formula & symmetry & case & method & remark & result & experiment \\
\hline
Ba3SeTe2 & P-6m2 & - & DFT-PBEsol & - & bulk elastic modulus 34 GPa & - \\
rubidium hexafluoroarsenate (RbAsF6) & R-3 & - & DFT-PBEsol & - & lowest q = 0 optical phonon frequency ν_opt (minus sign if imaginary) 45.72 cm⁻¹; mean high-frequency relative permittivity 2.029; mean long-wavelength refractive index 1.424; ne − no 0.014 & - \\
hexagonal Ta5Si3 & P63/mcm & +1% biaxial strain in the (0001) plane & DFT-PBE & - & εzz (z normal to the (0001) plane) -0.549 % & - \\
cubic strontium titanate & - & shear strain of +1.5% between the [110] and [001] directions & GW (G₀W₀@LDA) & - & calculated smallest direct gap 3.698 eV & unstrained SrTiO3 (cubic perovskite, Pm-3m): smallest direct gap = 3.75 eV (Γ-Γ) \\
TaReS2Se2 & P3m1 & - & vdW-DF2 & doubtful: it includes the strain energy of another functional's geometry & E_form -0.46 eV atom⁻¹ & - \\
hexagonal close-packed palladium & - & - & DFT (r2SCAN) & - & elastic constant C33 272.3 GPa; elastic constant C44 26.13 GPa; Poisson's ratio νH in the Hill approximation 0.421; polycrystalline longitudinal elastic wave velocity vl 4.376 km/s; vt (polycrystal) 1.615 km/s; θD from the mean sound velocity 221.1 K & Pd (fcc, Fm-3m): Poisson's ratio = 0.39 (298 K, annealed), longitudinal speed of sound = 4540 m/s (293 K), transverse speed of sound = 1900 m/s, or 1.9 km/s, Debye temperature = 275 K (calorimetric, approximate) \\
GeSi5C6 & P31m & +0.5% equibiaxial strain in (10-10) & DFT-PBE & - & unit-cell parameter c 5.155 angstrom; crystallographic density Dx 3.615 g/cm3; mean nearest-neighbour distance 1.907 angstrom; minimum distance from Si to its nearest neighbors 1.888 angstrom; maximum first-shell bond length around silicon 1.924 angstrom; εzz (z normal to the (10-10) plane) -0.155 % & - \\
GaAlN2 & P3m1 & +2% uniaxial strain along [11-20] & DFT-PBEsol & without LO-TO splitting & highest Γ-point phonon frequency 694 cm⁻¹ & - \\
Pb3SnO4 & Pm & -1% biaxial strain in the (001) plane & rev-vdW-DF2 & doubtful: the k-points may have missed a band edge, or a crossing of bands & electron effective mass 0.48 m_0 & - \\
39R-silicon carbide & - & +1.5% equibiaxial strain in (11-20) & MACE-MPA-0 (machine-learned potential) & - & strain energy per atom 7.475 meV atom⁻¹; mean biaxial stress (tension positive) 7.431 GPa & - \\
TaSTe & R3m & - & r²SCAN+D3(BJ) & - & crystallographic density Dx 8.200 g/cm3; mean nearest-neighbour distance 2.576 angstrom; lattice constant a 3.500 angstrom; unit-cell parameter c 19.51 angstrom; mean distance between the tantalum site and the 3 closest atoms 2.467 angstrom & - \\
WCrCN & I-4m2 & - & DFT (r2SCAN) & - & average DOS within approximately ±0.2 eV of the Fermi level 0.475 states/eV per atom; electron spin polarization in an energy window around EF 15.36 %; max. atomic spin moment ms 2.677 μ_B & - \\
matlockite PbFCl & - & pressure: 4 GPa & GLLB-SC & - & electron effective mass 0.44 m_0 & - \\
Sr3NbHf2O9 & P4/mmm & cell parameters taken from Sr3NbTi2O9 & DFT-PBE & doubtful & average DOS within approximately ±0.4 eV of the Fermi level 0.142 states/eV per atom & - \\
Ru2GeSi & P2_1 & - & DFT-PBEsol & without LO-TO splitting & highest Γ-point phonon frequency 426 cm⁻¹ & - \\
Sn6SiC3 & R3m & - & vdW-DF2 & - & average DOS within approximately ±0.2 eV of the Fermi level 0.452 states/eV per atom & - \\
HgP4 & P2_1/c & - & DFT (LDA) & - & bulk elastic modulus 55 GPa & - \\
rock-salt vanadium nitride & Fm-3m & - & DFT (LDA) & - & bulk elastic modulus 364 GPa & VN (B1, Fm-3m): bulk modulus = 268 GPa (film on MgO substrate, may not reflect bulk value) \\
As2FeAlSe6 & R3m & - & hybrid DFT (HSE06) & - & calculated band gap 0.00 eV & - \\
Fe9CoPtPd & Pm & -1.6% uniaxial strain along [001] & DFT-PBEsol & - & average DOS within approximately ±0.4 eV of the Fermi level 0.851 states/eV per atom; electron spin polarization in an energy window around EF -45.22 %; max. atomic spin moment ms 2.730 μ_B; strain energy per atom 1.626 meV atom⁻¹; uniaxial stress (tension positive) -2.087 GPa & - \\
MgZnTe2 & P3m1 & +3% equibiaxial strain in (11-20) & LAK & - & strain energy per atom 14.06 meV atom⁻¹; mean biaxial stress (tension positive) 2.220 GPa & - \\
In4AlP5 & Imm2 & pressure: 8 GPa & DFT-PBE & - & electron effective mass 0.12 m_0 & - \\
InGaAsCl & R3m & - & optB88-vdW & - & calculated band gap 0.98 eV & - \\
Li2TaNbO6 & R-3 & pressure: 5 GPa & DFT (r2SCAN) & - & electron effective mass 0.66 m_0 & - \\
LiAgH2O2 & Pma2 & pressure: 6 GPa & DFT-PBEsol & doubtful & unit-cell parameter c 2.803 angstrom; mean nearest-neighbour distance 1.360 angstrom & - \\
CdZnSc4O8 & F-43m & cell parameters taken from CdZnIn4O8 & DFT-PBEsol & - & electron effective mass 0.35 m_0 & - \\
K2ZrWO6 & P4/mmm & at 3 GPa & DFT (r2SCAN) & - & average DOS within approximately ±0.2 eV of the Fermi level 0.089 states/eV per atom & - \\
Cd2AsI & P-6m2 & pressure: 2 GPa & DFT (r2SCAN) & - & lattice constant a 4.109 angstrom; unit-cell parameter c 7.206 angstrom; crystallographic density Dx 6.725 g/cm3; mean nearest-neighbour distance 2.884 angstrom; minimum distance from I to its nearest neighbors 3.208 angstrom; maximum first-shell bond length around iodine 3.208 angstrom & - \\
YbGeP2 & P3m1 & - & DFT-PBEsol & doubtful & average DOS within approximately ±0.2 eV of the Fermi level 0.388 states/eV per atom; ⟨vF⟩ 3.067 10⁵ m/s & - \\
Sc3InN4 & Pm-3m & -2.4% equibiaxial strain in (001) & CHGNet 0.3.0+D3(BJ) (machine-learned potential) & - & atomic volume 11.2 Å3/atom & - \\
SnGeSe2 & P4mm & - & rVV10 & - & E_form -0.18 eV atom⁻¹ & - \\
LuInO3 & R-3c & - & DFT (r2SCAN) & - & crystallographic density Dx 8.113 g/cm3; mean nearest-neighbour distance 2.064 angstrom; lattice constant a 5.688 angstrom; unit-cell parameter c 14.81 angstrom; mean distance between the lutetium site and the 6 closest atoms 2.210 angstrom & LuInO3 (P63cm): density = 8.3 g/cm³ \\